r2SCAN meta-GGA predicts that monoclinic Ba4Pd2Zn (space group Cm, No. 8) has a plasma frequency ω_p of 1.92 eV, a √⟨v_F²⟩ of 3.00 ×10⁵ m/s, a λ × ρ_0 of 41.9 ×10⁻¹⁶ Ω m², a smallest intraband plasma frequency of 1.72 eV, a maximum plasma frequency of 2.15 eV and a product of resistivity and electron mean free path along the most favourable axis of 33.5 ×10⁻¹⁶ Ω m². r2SCAN+rVV10 gives monoclinic Mo2Se3Te (space group Pm, No. 6) a plasma frequency ω_p of 0.75 eV, a √⟨v_F²⟩ of 2.05 ×10⁵ m/s, a λ × ρ_0 of 195 ×10⁻¹⁶ Ω m², a smallest intraband plasma frequency of 0.50 eV, a maximum plasma frequency of 0.91 eV and a product of resistivity and electron mean free path along the most favourable axis of 129 ×10⁻¹⁶ Ω m². r2SCAN meta-GGA predicts that monoclinic Ca4PtZn (space group C2/c, No. 15) has a plasma frequency ω_p of 2.86 eV, a √⟨v_F²⟩ of 3.79 ×10⁵ m/s, a λ × ρ_0 of 24.9 ×10⁻¹⁶ Ω m², a smallest intraband plasma frequency of 2.51 eV, a maximum plasma frequency of 3.19 eV and a product of resistivity and electron mean free path along the most favourable axis of 20.8 ×10⁻¹⁶ Ω m². r2SCAN meta-GGA predicts that monoclinic Ca3Ga2Rh4 (space group C2/m, No. 12) has a plasma frequency ω_p of 3.18 eV, a √⟨v_F²⟩ of 4.20 ×10⁵ m/s, a λ × ρ_0 of 22.8 ×10⁻¹⁶ Ω m², a smallest intraband plasma frequency of 2.19 eV, a maximum plasma frequency of 4.10 eV and a product of resistivity and electron mean free path along the most favourable axis of 14.6 ×10⁻¹⁶ Ω m². r2SCAN meta-GGA gives TiAu3Zn (space group C2/m) a plasma frequency ω_p of 3.60 eV, a √⟨v_F²⟩ of 4.56 ×10⁵ m/s, a λ × ρ_0 of 19.1 ×10⁻¹⁶ Ω m², a smallest intraband plasma frequency of 2.89 eV, a maximum plasma frequency of 3.93 eV and a product of resistivity and electron mean free path along the most favourable axis of 16.6 ×10⁻¹⁶ Ω m². r2SCAN meta-GGA predicts that orthorhombic InLa2Rh (space group Pnma, No. 62) has a plasma frequency ω_p of 2.67 eV, a √⟨v_F²⟩ of 3.04 ×10⁵ m/s, a λ × ρ_0 of 22.2 ×10⁻¹⁶ Ω m², a smallest intraband plasma frequency of 2.47 eV, a maximum plasma frequency of 3.01 eV and a product of resistivity and electron mean free path along the most favourable axis of 17.5 ×10⁻¹⁶ Ω m². r2SCAN meta-GGA gives MgTiCu4In2 (space group P4/mmm) a plasma frequency ω_p of 3.00 eV, a √⟨v_F²⟩ of 5.39 ×10⁵ m/s, a λ × ρ_0 of 32.1 ×10⁻¹⁶ Ω m², a smallest intraband plasma frequency of 2.80 eV, a maximum plasma frequency of 3.10 eV and a product of resistivity and electron mean free path along the most favourable axis of 31.3 ×10⁻¹⁶ Ω m². r2SCAN meta-GGA gives BaRhIrAs2 (space group I-4m2) a plasma frequency ω_p of 4.10 eV, a √⟨v_F²⟩ of 5.17 ×10⁵ m/s, a λ × ρ_0 of 16.0 ×10⁻¹⁶ Ω m², a smallest intraband plasma frequency of 4.06 eV, a maximum plasma frequency of 4.12 eV and a product of resistivity and electron mean free path along the most favourable axis of 15.8 ×10⁻¹⁶ Ω m². r2SCAN meta-GGA gives rhombohedral GaMgPd4Sc2 (space group R-3m, No. 166) a plasma frequency ω_p of 5.59 eV, a √⟨v_F²⟩ of 6.27 ×10⁵ m/s, a λ × ρ_0 of 10.2 ×10⁻¹⁶ Ω m², a smallest intraband plasma frequency of 5.56 eV, a maximum plasma frequency of 5.60 eV and a product of resistivity and electron mean free path along the most favourable axis of 10.1 ×10⁻¹⁶ Ω m². r2SCAN+rVV10 gives monoclinic MoNbSe5 (space group P2_1/m, No. 11) a plasma frequency ω_p of 1.93 eV, a √⟨v_F²⟩ of 4.05 ×10⁵ m/s, a λ × ρ_0 of 53.8 ×10⁻¹⁶ Ω m², a smallest intraband plasma frequency of 0.49 eV, a maximum plasma frequency of 3.14 eV and a product of resistivity and electron mean free path along the most favourable axis of 20.3 ×10⁻¹⁶ Ω m². r2SCAN meta-GGA predicts that Zn5Al4 (space group I4/mmm) has a plasma frequency ω_p of 10.73 eV, a √⟨v_F²⟩ of 15.5 ×10⁵ m/s, a λ × ρ_0 of 6.85 ×10⁻¹⁶ Ω m², a smallest intraband plasma frequency of 10.46 eV, a maximum plasma frequency of 11.25 eV and a product of resistivity and electron mean free path along the most favourable axis of 6.24 ×10⁻¹⁶ Ω m². r2SCAN meta-GGA gives Sr4YTi3O12 (space group Im-3m) a plasma frequency ω_p of 1.47 eV, a √⟨v_F²⟩ of 1.95 ×10⁵ m/s, a λ × ρ_0 of 45.6 ×10⁻¹⁶ Ω m² and a degree of spin polarization of the current of -99 %. r2SCAN+U predicts that Fe2In2O7 (space group Fd-3m) has a plasma frequency ω_p of 2.10 eV, a √⟨v_F²⟩ of 3.59 ×10⁵ m/s, a λ × ρ_0 of 41.9 ×10⁻¹⁶ Ω m² and a degree of spin polarization of the current of 100 %. r2SCAN meta-GGA gives rhombohedral AgAl3Gd2 (space group R-3m, No. 166) a plasma frequency ω_p of 3.30 eV, a √⟨v_F²⟩ of 4.16 ×10⁵ m/s, a λ × ρ_0 of 20.3 ×10⁻¹⁶ Ω m², a smallest intraband plasma frequency of 2.86 eV, a maximum plasma frequency of 3.49 eV and a product of resistivity and electron mean free path along the most favourable axis of 18.6 ×10⁻¹⁶ Ω m². r2SCAN meta-GGA gives tetragonal Mg3S4Sc (space group I4/mmm, No. 139) a plasma frequency ω_p of 2.61 eV, a √⟨v_F²⟩ of 3.86 ×10⁵ m/s, a λ × ρ_0 of 29.9 ×10⁻¹⁶ Ω m², a smallest intraband plasma frequency of 0.71 eV, a maximum plasma frequency of 3.16 eV and a product of resistivity and electron mean free path along the most favourable axis of 20.7 ×10⁻¹⁶ Ω m². r2SCAN meta-GGA gives cubic IrPdScY (space group F-43m, No. 216) a plasma frequency ω_p of 5.62 eV, a √⟨v_F²⟩ of 6.95 ×10⁵ m/s and a λ × ρ_0 of 11.0 ×10⁻¹⁶ Ω m². r2SCAN meta-GGA predicts that monoclinic RhTa2Ti8 (space group C2/m, No. 12) has a plasma frequency ω_p of 2.44 eV, a √⟨v_F²⟩ of 1.98 ×10⁵ m/s, a λ × ρ_0 of 18.4 ×10⁻¹⁶ Ω m², a smallest intraband plasma frequency of 2.28 eV, a maximum plasma frequency of 2.67 eV and a product of resistivity and electron mean free path along the most favourable axis of 16.3 ×10⁻¹⁶ Ω m². r2SCAN meta-GGA gives tetragonal FeMg3Pd12 (space group P4/mmm, No. 123) a plasma frequency ω_p of 4.55 eV, a √⟨v_F²⟩ of 3.52 ×10⁵ m/s, a λ × ρ_0 of 10.7 ×10⁻¹⁶ Ω m², a smallest intraband plasma frequency of 4.14 eV, a maximum plasma frequency of 4.74 eV and a product of resistivity and electron mean free path along the most favourable axis of 9.83 ×10⁻¹⁶ Ω m². r2SCAN meta-GGA gives TbAg2Si2 (space group I4/mmm) a plasma frequency ω_p of 4.48 eV, a √⟨v_F²⟩ of 8.66 ×10⁵ m/s, a λ × ρ_0 of 21.6 ×10⁻¹⁶ Ω m², a smallest intraband plasma frequency of 4.22 eV, a maximum plasma frequency of 4.61 eV and a product of resistivity and electron mean free path along the most favourable axis of 21.4 ×10⁻¹⁶ Ω m². r2SCAN meta-GGA predicts that orthorhombic CrFeMo (space group Imma, No. 74) has a plasma frequency ω_p of 2.55 eV, a √⟨v_F²⟩ of 1.74 ×10⁵ m/s, a λ × ρ_0 of 14.4 ×10⁻¹⁶ Ω m², a smallest intraband plasma frequency of 2.51 eV, a maximum plasma frequency of 2.60 eV and a product of resistivity and electron mean free path along the most favourable axis of 13.5 ×10⁻¹⁶ Ω m². r2SCAN meta-GGA predicts that tetragonal Pd5Ti4Zr (space group P4/mmm, No. 123) has a plasma frequency ω_p of 4.30 eV, a √⟨v_F²⟩ of 3.74 ×10⁵ m/s, a λ × ρ_0 of 10.6 ×10⁻¹⁶ Ω m², a smallest intraband plasma frequency of 3.92 eV, a maximum plasma frequency of 4.47 eV and a product of resistivity and electron mean free path along the most favourable axis of 9.45 ×10⁻¹⁶ Ω m². r2SCAN meta-GGA predicts that cubic Ba4LaO12Ta3 (space group Im-3m, No. 229) has a plasma frequency ω_p of 2.99 eV, a √⟨v_F²⟩ of 4.28 ×10⁵ m/s and a λ × ρ_0 of 24.0 ×10⁻¹⁶ Ω m². r2SCAN meta-GGA gives CoCu7 (space group Fm-3m) a plasma frequency ω_p of 5.13 eV, a √⟨v_F²⟩ of 5.91 ×10⁵ m/s and a λ × ρ_0 of 11.8 ×10⁻¹⁶ Ω m². r2SCAN meta-GGA predicts that orthorhombic Ir2Ni3Rh (space group Fddd, No. 70) has a plasma frequency ω_p of 4.64 eV, a √⟨v_F²⟩ of 2.97 ×10⁵ m/s, a λ × ρ_0 of 7.84 ×10⁻¹⁶ Ω m², a smallest intraband plasma frequency of 2.82 eV, a maximum plasma frequency of 5.80 eV and a product of resistivity and electron mean free path along the most favourable axis of 5.47 ×10⁻¹⁶ Ω m².